[r2SCAN] PuTcB4 (plutonium technetium boride) (Pbam, orthorhombic): E_f = -0.61 eV per atom
[r2SCAN+rVV10] C11H15CuN3O5 (P-1): E_f = -0.40 eV per atom
[r2SCAN+U+rVV10] Cl2NNi (C2/m, monoclinic): E_f = -0.77 eV per atom
[r2SCAN] Y2Co5B2 (Cmcm): E_f = -0.28 eV per atom
[r2SCAN+rVV10] C16H38N4O4 (P-1, triclinic): E_f = -0.34 eV per atom
[r2SCAN] Au6SnSb (gold tin antimonide) (I4/mmm, tetragonal): E_f = 0.03 eV per atom
[r2SCAN] Na3Ag5F8 (sodium silver fluoride) (R-3m, rhombohedral): E_f = -1.81 eV per atom
[r2SCAN] AgCoSe2 (silver cobalt selenide) (R3m, rhombohedral): E_f = -0.23 eV per atom
[r2SCAN] SrPt4Si4 (strontium platinum silicide) (I422, tetragonal): E_f = -0.87 eV per atom
[r2SCAN] B4Cs2O9Si (C2, monoclinic): E_f = -2.67 eV per atom
[r2SCAN] Nb-Ru-Al compound NbRu3Al2 (P4/mmm, tetragonal): E_f = -0.68 eV per atom
[r2SCAN] Y-Rh-Ga compound Y2Rh3Ga5 (Ibam, orthorhombic): E_f = -0.88 eV per atom
[r2SCAN] V-Fe-Pt compound V2FePt3 (Cmmm, orthorhombic): E_f = -0.56 eV per atom
[r2SCAN] La4RuAg (C2/c): E_f = -0.20 eV per atom
[r2SCAN] Ba2Pd4AgGe3 (barium palladium silver germanide) (P-4m2, tetragonal): E_f = -0.60 eV per atom
[r2SCAN+rVV10] LiTl3U3Se8 (lithium thallium uranium selenide) (R-3m, rhombohedral): E_f = -1.18 eV per atom
[r2SCAN] Mg2Rh4In2B (magnesium rhodium indium boride) (I4/mmm, tetragonal): E_f = -0.53 eV per atom
[r2SCAN] Ni-Au-Zn compound NiAuZn6 (C2/m, monoclinic): E_f = -0.10 eV per atom
[r2SCAN] La-Pd-Ga compound La6Pd2Ga (Immm, orthorhombic): E_f = -0.51 eV per atom
[r2SCAN+rVV10] C10H10Cl6N2Pt (Ibam): E_f = -0.29 eV per atom
[r2SCAN] La-Ir compound La5Ir2 (C2/c, monoclinic): E_f = -0.61 eV per atom
[r2SCAN+rVV10] K3Np3HfS8 (potassium neptunium hafnium sulfide) (R-3m, rhombohedral): E_f = -1.92 eV per atom
[r2SCAN] La3Au2Zn (P4/mmm): E_f = -0.67 eV per atom
[r2SCAN] Hf-Co compound HfCo5 (Cmmm, orthorhombic): E_f = -0.05 eV per atom